Calculated properties

[HSE06 on r2SCAN+rVV10 geometries] scandium-doped ZrO2, monoclinic P21/c polymorph, 6.25% cation-site substitution, 1.56% of O sites vacant as compensation, clamped to the polar phase's (111) plane at +1% biaxial strain, in its own lowest orientation, one quasi-random Zr30Sc2O63 cell (remark: not checked against measurements): highest occupied state relative to that of the polar Pca2_1 film (anion alignment) = -0.24 eV, E_CBM − E_CBM(polar Pca21 film), aligned at the anions = -0.16 eV
[RPBE on rescaled rev-vdW-DF2 geometries] outward diffusion of F at the Si-terminated TaSi2(10-12) surface, 1.0 F atoms/nm², from its most stable site 2.15 to 4.3 Å deep to that up to 2.15 Å deep (remark: not checked against measurements; a host atom moved far off its site; the saddle leads to a state with a displaced host atom): effective barrier for the overall process, ZPE not included = 0.66 eV
[ωB97M-V//ωB97X-D3(BJ)] the gas-phase dissociation Al(O)H⁻ → AlH⁻ + O (remark: not checked against measurements): energy of dissociation at 0 K = 5.96 eV
[optB88-vdW//rev-vdW-DF2] CH3CH* + O* -> CH2CH* + OH* on Mo (321) (remark: not checked against measurements): surface reaction energy ΔE, each adsorbate in its own cell = 0.02 eV
[transition-state theory on HSE06-D3(BJ)//r2SCAN+rVV10 (no better than guessing on published processes)] H-passivated Si(100)-2×1 surface (one H per dimer atom) relative to amorphous SiO2 with 4.1 OH groups per nm², initial uptake of BCl3 with no inhibitor, precursor at 10 Pa (remark: r2SCAN+rVV10 missed its lab check on sticking probabilities; first steps on ideal surfaces, not a film's selectivity; one patch of a glass that a learned potential made; the limits are for a further step that takes 1 s or no time; the slab has a lower form; this approach missed its lab check on selectivity): lower bound of the common logarithm of the H-terminated Si to SiO2 uptake-rate ratio at T = 400 °C = -15.0, lower bound of the common logarithm of the H-terminated Si to SiO2 uptake-rate ratio at T = 500 °C = -14.2, lower bound of the common logarithm of the H-terminated Si to SiO2 uptake-rate ratio at T = 600 °C = -14.1, upper bound of log₁₀ of the uptake rate on hydrogen-terminated silicon relative to SiO2 at 400 °C = -5.3, upper bound of log₁₀ of the uptake rate on hydrogen-terminated silicon relative to SiO2 at 500 °C = -4.6, upper bound of log₁₀ of the uptake rate on hydrogen-terminated silicon relative to SiO2 at 600 °C = -4.0
[ωB97M-V//ωB97X-D3(BJ)] removal of one neutral OH fragment from the free SeO2(OH)2⁻ ion to leave SeO2(OH)⁻ (remark: not checked against measurements): energy of dissociation at 0 K = 0.64 eV
[CCSD(T)//PBE0-D3(BJ)] gas-phase reaction GeCl3(NHMe) → GeCl3 + NHMe (remark: not checked against measurements): DH_298 (bond dissociation enthalpy) = 336.0 kJ/mol
[ωB97M-V/SMD//B3LYP-D4] the aqueous oxidation of the Si-Ge bond of SiH2(OH)-Ge(SiH3)3 (a cluster model of SiGe) by HO2⁻, 3 further explicit waters, etchant at 1 mol/L, multistep oxidation (remark: this method missed its lab check): relative Gibbs energy of the pre-reactive complex (25 °C, separated reactants as zero) = -10.1 kJ/mol, free energy of the Si–O bond-forming transition state TS1 relative to the isolated reactants at 25 °C = 21.0 kJ/mol, Gibbs free energy of the intermediate (adduct) relative to the separated reactants at 25 °C = -12.8 kJ/mol, G(TS2) − G(separated reactants) at 25 °C (TS2: Ge–O formation, Si–Ge and O–O cleavage, H transfer) = 7.3 kJ/mol, product-complex free energy at 25 °C, referenced to the free reactants = -440.5 kJ/mol
[r2SCAN+rVV10] vacancy-compensated Yb-doped Pca2₁ ZrO2, Yb on 6.25% of cation sites and vacancies on 1.56% of O sites, stress-free, one quasi-random Zr30Yb2O63 cell: average Bader charge of Yb = 2.20 e, average Bader charge of Zr = 2.69 e, average Bader charge of O = -1.35 e
[ωB97M-V//ωB97X-D3(BJ)] gaseous AlMe2(C2H4), name: (ethylene)dimethylaluminium (remark: not checked against measurements): adiabatic electron affinity (AEA) = 1.27 eV
[transition-state theory on ωB97M-V//r2SCAN+rVV10] amorphous HfO2 surface with an OH density of 6.7 nm⁻², reaction [C6H13S]* + HfCp(NMe2)3 → NMe2* + [C6H13S]Hf(C5H5)(NMe2)2 (HfCp(NMe2)3 = (cyclopentadienyl)tris(dimethylamido)hafnium) at a full inhibitor layer of hexanethiol (bound by HexSH + OH* → C6H13S* + H2O; 4.2 per nm²), less one molecule per cell,, 1.19 nm² cell, gas at 10 Pa (remark: not checked against measurements; from a constrained structure, not a true saddle; one patch of a glass that a learned potential made; with estimated vibrations): Arrhenius parameter Ea for the rate constant from the adsorbed state at 250 °C = 1.35 eV, base-10 logarithm of the unimolecular rate constant from the adsorbed state in s⁻¹ at 250 °C = -4.9, log10 of the back-reaction rate constant in s⁻¹ at 250 °C = 0.1, log10 of the reaction probability per impingement at T = 250 °C = -14.7
[HSE06-D3(BJ)//r2SCAN+rVV10] AlN(0001) surface terminated by NH2 on three quarters of the top Al and by NH3 on the remaining quarter, reaction Ru(chd)(CO)3 → Ru(chd)(CO)2* + CO (Ru(chd)(CO)3 = tricarbonyl(1,3-cyclohexadiene)ruthenium), 1.00 nm² cell (remark: r2SCAN+rVV10 missed its lab check on barriers; the polar slab has an unscreened field): reaction barrier from the adsorbed state = 1.96 eV, apparent barrier (transition state vs. separated reactants) = 1.33 eV
[r2SCAN ΔSCF on r2SCAN+rVV10 geometries] OH-terminated amorphous InGaZnO4 (6.9 OH nm⁻²), C atom (in a molecule with no bond to the surface; bonded to 3 H and Si; one of 3 alike) of intact adsorbed SiMe3(NMe2), coverage 0.86 per nm² (remark: its lab check passed, but had no case like this; one small patch, and a learned potential made the glass; the surface is metastable, as it has a lower form): C 1s XPS peak position on a binding-energy scale zeroed at the adsorbate-free surface's vacuum level and calibrated with one measured line = 288.51 eV
[r2SCAN + T-matrix and Boltzmann transport] beta-Si3N4 in P63/m, point defect P_N, 6h N site, neutral, P relaxed off the site, averaged over directions (remark: this method missed its lab check; may not be converged in the phonon mesh; this method makes the pure crystal's conductivity far too high): κL at 300 K with 1 × 10¹⁷ defects/cm³ = 205 W/(m K), lattice thermal conductivity at 300 K for a defect concentration of 1 × 10¹⁸ cm⁻³ = 201 W/(m K), kL (300 K, defect conc. 1e19 cm⁻³) = 177 W/(m K), κph (T = 300 K, N_def = 1 × 10²⁰ cm⁻³) = 104 W/(m K), phonon heat conductivity for 1 × 10²¹ defects per cubic centimeter at 300 K = 43.9 W/(m K)
[PBE0-D3(BJ)/SMD//B3LYP-D4 with no outer waters] aqueous conversion of [Co(C5H10NO2S)(H2O)3]⁺ (octahedral, quartet, ligand bound by 1 amine N, 1 carboxyl O and 1 thioether S) to [Co(C5H10NO2S)(H2O)2]⁺ (square pyramidal, quartet, ligand bound by 1 amine N, 1 carboxyl O and 1 thioether S), balanced by liquid water; ligand, in any protonation state: L-methioninate (remark: not checked against measurements): ΔG°(25 °C) = 13.4 kJ/mol
[ωB97M-V//ωB97X-D3(BJ)] electron-impact ion-pair formation of Sc⁺ and Br⁻ from gas-phase ScBr (remark: not checked against measurements; a ground state's spin is unsure): thermochemical threshold at 0 K = 6.93 eV
[PBE0-D3(BJ)] the gas-phase reaction Rh(allyl)(chd) + H2 → RhH(chd) + propene, chd: 1,3-cyclohexadiene: magnitude of the imaginary frequency at the transition state = 1224 cm⁻¹, d‡(H···H), breaking bond = 0.998 Å, Rh-C distance of the breaking bond at the TS = 3.249 Å, interatomic distance between carbon and hydrogen in the transition state, for the bond that forms = 1.504 Å, interatomic distance between rhodium and hydrogen in the transition state, for the bond that forms = 1.732 Å
[r²SCAN] amorphous In-Zn oxide (In:Zn = 1:1), O atom (bonded to 1 In and 2 Zn; 1.58 Å from the defect) at interstitial H (charge -1; as a hydroxyl; nearest metals Zn at 2.4 Å, Zn at 2.4 Å, Zn at 2.5 Å, In at 2.7 Å and In at 3.0 Å) (remark: such values missed their lab check; a learned potential made the glass; it may ionize in a larger cell; metals trap two of the electrons, and in HSE06 such forms are almost never as stable as charge +1): oxygen-17 quadrupolar coupling C_Q = 3.75 MHz, quadrupole asymmetry parameter η = 0.18
[rev-vdW-DF2 on r2SCAN+rVV10 geometries] organosilicate glass (SiCOH) with two methyl groups to three Si (modelled as Si27C18O45H54), reaction Si-O + HF → Si-F + H-O of one molecule with one Si-O bond, at one 1.64 Å bond picked for a low transition state, with the attacked Si bonded to 3 O and 1 C, and the leaving O to 2 Si at an angle of 127° to the bond (remark: the same calculation in r2SCAN+rVV10 missed its lab check on reaction energies; the glass is a bond-switching model): E(product) − E(empty glass) − E(free molecule) = -0.53 eV
[harmonic transition-state theory on optB88-vdW//rev-vdW-DF2] the reaction CH3CHCHC* → CH3CCHC* + H* on Ni(111) (remark: the same calculation in rev-vdW-DF2 missed its lab check on barriers): decadic logarithm of the forward rate coefficient in s⁻¹ at 200 °C = 7.7, decadic logarithm of the forward rate coefficient in s⁻¹ at 300 °C = 8.7, decadic logarithm of the forward rate coefficient in s⁻¹ at 400 °C = 9.5, log10 of the reverse rate constant in s⁻¹ at 300 °C, per site at unit coverages = 8.5
[harmonic transition-state theory on r2SCAN+rVV10//rev-vdW-DF2] surface reaction between WOF4* and SiH3* giving WOF3* and SiH3F* on tungsten (110) (remark: the same calculation in rev-vdW-DF2 missed its lab check on barriers): log10(kf/s⁻¹) at 200 °C, per site at unit coverages = 6.9, log10(kf/s⁻¹) at 300 °C, per site at unit coverages = 8.0, log10(kf/s⁻¹) at 400 °C, per site at unit coverages = 8.8, log10 of the reverse rate constant in s⁻¹ at 300 °C, per site at unit coverages = -2.2
[r2SCAN+rVV10] OH-terminated amorphous SiO2 (4.1 OH nm⁻²), reaction O-H* + SiH2(NEt2)2 → O-SiH(NEt2)2* + H2 (first ligand exchange), 1.45 nm² cell (remark: one patch of a glass that a learned potential made): top of the slab's occupied states referenced to vacuum before the step = -8.14 eV, slab ε_LUMO referenced to the vacuum level (before reaction) = -1.94 eV, change in outward electric dipole moment per cell on forming the activated complex from the unreacted surface = 0.24 e Å
[HSE06] a stack of amorphous Al2O3 between Pt(111) electrodes, interface 2 (remark: one small model of the interface; run without spin; this method failed its lab check on electron barriers): barrier for holes between the metal Fermi level and the oxide valence band edge = 2.93 eV
[PW6B95-D3(BJ)//ωB97X-D3(BJ)] gas-phase ligand-exchange reaction RuF5 + Si2H6 → RuHF4 + SiH3SiH2F (remark: not checked against measurements): quartet-path enthalpy barrier at 298 K measured from the separated reactants = -60.9 kJ/mol